Compound; Space group; Method; me* [mₑ]
KAlSe2; #5; GGA-PBEsol; 0.30